{"formula": "tungsten molybdenum sulfide (WMo2S6)", "case": "Sc_W defect in a sheet, 1 in 4", "xc": "r²SCAN", "cell length a [angstrom]": 5.586, "thickness t measured between outermost atomic centres [angstrom]": 3.097, "mean distance between the dopant and its 6 nearest neighbours [angstrom]": 2.529, "relative change in area per atom [%]": 2.611}
{"formula": "Mg3PdAu", "sg": "Cmcm", "xc": "r²SCAN", "cell length a [angstrom]": 4.679, "unit cell dimension b [angstrom]": 15.87, "unit cell dimension c [angstrom]": 4.683, "density [g cm⁻³]": 7.189, "mean nearest-neighbor separation [angstrom]": 2.742, "minimum nearest-neighbour distance [angstrom]": 2.716}
{"formula": "NbRu2Al", "sg": "Fm-3m", "case": "Cr substituting for Al, 1 in 8", "xc": "r²SCAN", "cell length a [angstrom]": 6.157, "mean distance between the dopant and its 8 nearest neighbours [angstrom]": 2.671, "relative change in mean atomic volume [%]": 0.156}
{"formula": "monoclinic fergusonite LuNbO4", "case": "Sc_Lu defect, 1 in 4", "xc": "PBEsol", "cell length a [angstrom]": 6.902, "unit cell dimension b [angstrom]": 10.71, "unit cell dimension c [angstrom]": 5.004, "mean distance between the dopant and its 8 nearest neighbours [angstrom]": 2.243, "relative change in mean atomic volume [%]": -1.913}
{"formula": "tungsten titanium molybdenum telluride (W2TiMoTe8)", "sg": "P1, #1", "case": "Al_Mo defect, 1 in 4", "xc": "r2SCAN+rVV10", "cell length a [angstrom]": 3.600, "unit cell dimension b [angstrom]": 6.215, "unit cell dimension c [angstrom]": 14.55, "mean distance between the dopant and its 6 nearest neighbours [angstrom]": 2.800, "relative change in mean atomic volume [%]": 0.748}
{"formula": "vanadium nickel silicide (VNi2Si3)", "sg": "P-4m2, #115", "case": "Nb_V defect, 1 in 4", "xc": "r²SCAN", "cell length a [angstrom]": 3.805, "unit cell dimension c [angstrom]": 5.575, "mean distance between the dopant and its 4 nearest neighbours [angstrom]": 2.413, "relative change in mean atomic volume [%]": 1.871}
{"formula": "hafnium titanium vanadium nitride (HfTi2V2N5)", "sg": "I4/mmm, #139", "case": "W_Hf defect, 1 in 5", "xc": "r²SCAN", "remark": "doubtful: the cells may differ in a second way, such as a distortion that only some of them made, so their differences needn't come from the stated change", "cell length a [angstrom]": 3.011, "unit cell dimension c [angstrom]": 21.26, "mean distance between the dopant and its 6 nearest neighbours [angstrom]": 2.127, "relative change in mean atomic volume [%]": -0.591}
{"formula": "NiAs-type NbS", "case": "Te_S defect, 1 in 18", "xc": "r²SCAN", "cell length a [angstrom]": 3.338, "unit cell dimension c [angstrom]": 6.649, "mean distance between the dopant and its 6 nearest neighbours [angstrom]": 2.805, "relative change in mean atomic volume [%]": 2.786}
{"formula": "lead tin selenide (PbSnSe2)", "sg": "P-1, #2", "xc": "r²SCAN", "cell length a [angstrom]": 4.313, "unit cell dimension b [angstrom]": 7.472, "unit cell dimension c [angstrom]": 7.479}
{"formula": "Pd3Si", "sg": "I-4", "case": "Ag substituting for Pd (14-fold site), 8.33% Ag", "xc": "r²SCAN", "cell length a [angstrom]": 9.801, "unit cell dimension c [angstrom]": 4.835, "mean distance between the dopant and its 14 nearest neighbours [angstrom]": 2.848, "relative change in mean atomic volume [%]": 1.406}
{"formula": "hafnium tantalum tungsten carbide (Hf2Ta2WC5)", "sg": "R-3m, #166", "case": "Cr_W defect, 1 in 4", "xc": "r²SCAN", "cell length a [angstrom]": 3.196, "unit cell dimension c [angstrom]": 38.72, "mean distance between the dopant and its 6 nearest neighbours [angstrom]": 2.177, "relative change in mean atomic volume [%]": -0.287}
{"formula": "barium nickel oxide (BaNiO3)", "sg": "P63mc, #186", "case": "Be_O defect, 4.17% Be", "xc": "PBEsol", "cell length a [angstrom]": 5.594, "unit cell dimension c [angstrom]": 4.875, "mean distance between the dopant and its 2 nearest neighbours [angstrom]": 1.417, "relative change in mean atomic volume [%]": 2.386}